Computed values

According to HSE06+BSE, monoclinic Al₂Ge₂O₇ (space group C2/m) has a 589 nm refractive index with excitonic contributions included of 1.859.